DFT results

4-atom zinc cluster on the (0001) surface of ruthenium (most stable structure that is 3D or stands on the surface) was studied in r2SCAN+rVV10 (remark: the program warned about an electronic state), where its shortest Zn-Zn bond length in the cluster equals 2.49 Å, its d_min to surface Ru equals 2.53 Å, its overall charge state of the cluster from Bader charge analysis equals 0.49 e, its cluster-projected net spin moment, Hirshfeld scheme equals 0.0 μB and its adhesion energy from a single-point free-cluster reference at the supported geometry (positive if bound) equals 6.28 eV.
Zn_5 cluster supported on a WSe2 monolayer (most stable structure that is 3D or stands on the surface) was studied in r2SCAN+rVV10, where its shortest Zn-Zn bond length in the cluster equals 2.55 Å, its d_min to surface Se equals 3.14 Å, its overall charge state of the cluster from Bader charge analysis equals 0.20 e, its cluster-projected net spin moment, Hirshfeld scheme equals 0.0 μB and its adhesion energy from a single-point free-cluster reference at the supported geometry (positive if bound) equals 0.80 eV.
4-atom zinc cluster on the (111) surface of silicon, each top Si atom capped by one H (most stable structure that is 3D or stands on the surface) was studied in r2SCAN+rVV10, where its shortest Zn-Zn bond length in the cluster equals 2.57 Å, its d_min to surface H equals 2.65 Å, its overall charge state of the cluster from Bader charge analysis equals 0.07 e, its cluster-projected net spin moment, Hirshfeld scheme equals 0.0 μB and its adhesion energy from a single-point free-cluster reference at the supported geometry (positive if bound) equals 0.31 eV.
a 6-atom Zn cluster on bare α-Al2O3(0001) (lowest heaped or upright form) was studied in r2SCAN+rVV10, where its shortest Zn-Zn bond length in the cluster equals 2.43 Å, its d_min to surface O equals 2.10 Å, its overall charge state of the cluster from Bader charge analysis equals 0.34 e, its cluster-projected net spin moment, Hirshfeld scheme equals 0.0 μB and its adhesion energy from a single-point free-cluster reference at the supported geometry (positive if bound) equals 4.66 eV.
a 2-atom Zn cluster on bare TiN(111), ending in Ti (lowest heaped or upright form) was studied in DFT-PBEsol (remark: the program warned about an electronic state; the slab's magnetism may be an artefact), where its shortest Zn-Zn bond length in the cluster equals 2.45 Å, its d_min to surface Ti equals 2.63 Å, its overall charge state of the cluster from Bader charge analysis equals -0.46 e, its cluster-projected net spin moment, Hirshfeld scheme equals 0.0 μB and its adhesion energy from a single-point free-cluster reference at the supported geometry (positive if bound) equals 2.51 eV.